[PBE] orthorhombic YSc4N5 [No. 71], -3% biaxial strain parallel to (100), zero out-of-plane strain: elastic strain energy = 35.34 meV atom⁻¹, average in-plane stress (σ_xx + σ_yy)/2 (tensile > 0) = -16.23 GPa
[PET-OMAD-S (machine-learned potential)] AlH3 [R-3c], -2.25% biaxial strain in the (10-10) plane, other dimensions held: elastic strain energy = 2.845 meV atom⁻¹, average in-plane stress (σ_xx + σ_yy)/2 (tensile > 0) = -2.784 GPa
[GFN1-xTB (tight binding)] monoclinic NbW3S7Se [No. 6], -2% (001) biaxial strain: elastic strain energy = 8.753 meV atom⁻¹, average in-plane stress (σ_xx + σ_yy)/2 (tensile > 0) = -4.401 GPa
[PBEsol] FeGa3 [P42/mnm], +2.4% biaxial strain in the (001) plane: elastic strain energy = 10.36 meV atom⁻¹, average in-plane stress (σ_xx + σ_yy)/2 (tensile > 0) = 4.333 GPa
[PBEsol] monoclinic PdSb2 [No. 15], -3.6% biaxial strain parallel to (001), zero out-of-plane strain: elastic strain energy = 38.26 meV atom⁻¹, average in-plane stress (σ_xx + σ_yy)/2 (tensile > 0) = -7.473 GPa
[MACE-MPA-0+D3(BJ) (machine-learned potential)] rock salt LiH, -2% (111) biaxial strain: elastic strain energy = 3.144 meV atom⁻¹, average in-plane stress (σ_xx + σ_yy)/2 (tensile > 0) = -3.535 GPa
[PBE+D3(BJ)] tetradymite-type Sb2SeTe2 [No. 166], +1.6% biaxial strain parallel to (0001), zero out-of-plane strain: elastic strain energy = 4.854 meV atom⁻¹, average in-plane stress (σ_xx + σ_yy)/2 (tensile > 0) = 1.609 GPa
[PBEsol] orthorhombic ordered Ge0.375Si0.625 [No. 38], -1% (100) biaxial strain: elastic strain energy = 2.488 meV atom⁻¹, average in-plane stress (σ_xx + σ_yy)/2 (tensile > 0) = -1.918 GPa
[PET-MAD-S 1.6+D3(BJ) (machine-learned potential)] orthorhombic ordered W0.25Mo0.75Se2 [No. 25], +2.4% [100]/[010] shear strain: elastic strain energy = 0.405 meV atom⁻¹, shearing stress (τ) = 0.311 GPa
[PET-OMAD-S (machine-learned potential)] trigonal CdZn5SeTe5 [No. 156], +0.8% (11-20) biaxial strain: elastic strain energy = 0.997 meV atom⁻¹, average in-plane stress (σ_xx + σ_yy)/2 (tensile > 0) = 0.696 GPa
[PBE] hexagonal Zn4InScO7 [No. 194], +2% (0001) biaxial strain: elastic strain energy = 7.933 meV atom⁻¹, average in-plane stress (σ_xx + σ_yy)/2 (tensile > 0) = 5.064 GPa
[PET-MAD-S 1.6 (machine-learned potential)] orthorhombic FeNiB2 [No. 31], +1.2% (001) biaxial strain: elastic strain energy = 3.168 meV atom⁻¹, average in-plane stress (σ_xx + σ_yy)/2 (tensile > 0) = 5.446 GPa
[GFN1-xTB (tight binding)] tetragonal Ge [No. 96], -1.2% uniaxial strain parallel to [110]: elastic strain energy = 0.920 meV atom⁻¹, uniaxial stress (tension positive) = -1.091 GPa
[PBE] CdHgTe2 [P3m1], -0.5% uniaxial strain along [11-20]: elastic strain energy = 0.086 meV atom⁻¹, uniaxial stress (tension positive) = -0.158 GPa
[MEAM (force field)] Fe9Co7 [Pm-3m], -2.4% uniaxial strain along [110], other dimensions held: elastic strain energy = 8.348 meV atom⁻¹, uniaxial stress (tension positive) = -9.828 GPa
[PBEsol] cubic double perovskite Sr2MgWO6, +3.6% (001) biaxial strain: elastic strain energy = 24.56 meV atom⁻¹, average in-plane stress (σ_xx + σ_yy)/2 (tensile > 0) = 8.619 GPa
[LDA] Fe3Ni3Se8 [C2/m], -4.5% biaxial strain in the (001) plane (remark: doubtful): elastic strain energy = 46.02 meV atom⁻¹
[PBE] monoclinic AuCuPd [No. 10], +3.6% [100]/[010] shear strain (remark: doubtful: it includes the strain energy of another functional's geometry): elastic strain energy = 5.293 meV atom⁻¹
[PET-MAD-S 1.6 (machine-learned potential)] orthorhombic ordered Sn0.5Ge0.5N [No. 46], +2.4% [001]/[100] shear strain: elastic strain energy = 1.273 meV atom⁻¹, shearing stress (τ) = 1.248 GPa
[MEAM (force field)] tetragonal Fe2Mn [No. 139], -4.5% uniaxial deformation along [110], cell otherwise fixed: elastic strain energy = 14.41 meV atom⁻¹, uniaxial stress (tension positive) = -8.754 GPa
[rigid-ion Morse (force field)] tetragonal BaTiO3 [P4mm], +1% uniaxial strain along [100] (remark: doubtful): elastic strain energy = 0.512 meV atom⁻¹, uniaxial stress (tension positive) = 1.271 GPa
[PBE] rhombohedral BaCeO2F2 [No. 160], -0.5% (10-10) biaxial strain: elastic strain energy = 0.341 meV atom⁻¹, average in-plane stress (σ_xx + σ_yy)/2 (tensile > 0) = -0.466 GPa
[PET-MAD-S 1.6 (machine-learned potential)] GaTe, freestanding sheet, biaxial strain ε_∥ = +1%: elastic strain energy = 1.666 meV atom⁻¹, average in-plane stress σ_2D (+ tensile, − compressive) = 0.722 N/m
[PBE] cubic ordered Al0.75Sc0.25N [No. 215], +1.6% uniaxial strain parallel to [110]: elastic strain energy = 1.927 meV atom⁻¹, uniaxial stress (tension positive) = 3.343 GPa
[PBE] rhombohedral Cd7ZnS4Te4 [No. 160], +3% uniaxial strain parallel to [0001]: elastic strain energy = 5.088 meV atom⁻¹, uniaxial stress (tension positive) = 1.857 GPa
[GFN1-xTB (tight binding)] orthorhombic Pb3CdSeTe3 [No. 47], -3.6% uniaxial strain parallel to [010]: elastic strain energy = 29.37 meV atom⁻¹, uniaxial stress (tension positive) = -9.383 GPa
[MACE-MPA-0 (machine-learned potential)] monoclinic Ti2WSi2Ge4 [No. 5], +2.4% uniaxial deformation along [010], cell otherwise fixed: elastic strain energy = 6.511 meV atom⁻¹, uniaxial stress (tension positive) = 5.468 GPa
[MACE-MPA-0 (machine-learned potential)] hexagonal YNbN2S [No. 187], +1% uniaxial deformation along [0001], cell otherwise fixed: elastic strain energy = 0.930 meV atom⁻¹, uniaxial stress (tension positive) = 1.921 GPa
[rigid-ion Morse (force field)] orthorhombic ordered Sn0.5Si0.5O2 [No. 65], +1.2% (010) biaxial strain: elastic strain energy = 6.087 meV atom⁻¹, average in-plane stress (σ_xx + σ_yy)/2 (tensile > 0) = 7.834 GPa
[PET-OMat-S (machine-learned potential)] sphalerite (ZnS), -0.5% (111) biaxial strain: elastic strain energy = 0.444 meV atom⁻¹, average in-plane stress (σ_xx + σ_yy)/2 (tensile > 0) = -0.731 GPa
[PBEsol] InAlN2 [P3m1], -2% biaxial strain in the (11-20) plane: elastic strain energy = 10.16 meV atom⁻¹, average in-plane stress (σ_xx + σ_yy)/2 (tensile > 0) = -6.138 GPa
[SevenNet-l3i5 (machine-learned potential)] trigonal Mg3CdZn2O6 [No. 156], +1% uniaxial deformation along [11-20], cell otherwise fixed: elastic strain energy = 0.654 meV atom⁻¹, uniaxial stress (tension positive) = 1.616 GPa